Computed values

At the hybrid DFT (HSE06) level, Cd4ZnHgSe5Te (Cm) shows an energy of mixing ΔE_mix (reference states: Cd4Zn2Se5Te and Cd4Hg2Se5Te, both in space group Cm) of 4.067 meV atom⁻¹.